Computed values

K₂SnBi₂ (Ibam) | r2SCAN+rVV10 | atomic volume 41.4 Å3/atom
PtTl₄ (Im3̄m) | GGA-PBEsol | atomic volume 28.0 Å3/atom